{"formula": "InSbSSe2", "sg": "P3m1", "xc": "rVV10", "enthalpy of formation [eV/atom]": -0.4}
{"formula": "La2Rh2AlSi", "sg": "P4mm, no. 99", "xc": "r²SCAN", "enthalpy of formation [eV/atom]": -0.9}
{"formula": "Ti3Cd2", "sg": "R-3m, no. 166", "xc": "PET-OMat-S (machine-learned potential)", "enthalpy of formation [eV/atom]": 0.1}
{"formula": "BaHfSb2O8", "sg": "P-3m1", "xc": "PBEsol+D3(BJ)", "enthalpy of formation [eV/atom]": -2.1}
{"formula": "Sr2Cu", "sg": "Pnnm", "xc": "MS-PBEl", "enthalpy of formation [eV/atom]": 0.0}
{"formula": "Ti2NbIn", "sg": "P4/mmm, no. 123", "xc": "RPA@r2SCAN", "enthalpy of formation [eV/atom]": -0.2}
{"formula": "Fr2KScBr2Cl4", "sg": "I4/mmm, no. 139", "xc": "AM05", "enthalpy of formation [eV/atom]": -2.0}
{"formula": "WNbC", "sg": "P-3m1, no. 164", "xc": "HSE06", "enthalpy of formation [eV/atom]": -0.4}
{"formula": "Ni6SnSb", "sg": "P-6m2, no. 187", "xc": "PET-OMat-S (machine-learned potential)", "enthalpy of formation [eV/atom]": -0.2}
{"formula": "ScAu4Sn", "sg": "P6/mmm, no. 191", "xc": "PBEsol", "enthalpy of formation [eV/atom]": -0.4}
{"formula": "Ba4Zn2AsP3", "sg": "Cm, no. 8", "xc": "PBEsol", "enthalpy of formation [eV/atom]": -0.9}
{"formula": "YBiO2S", "sg": "P3m1, no. 156", "xc": "HSE06", "enthalpy of formation [eV/atom]": -2.1}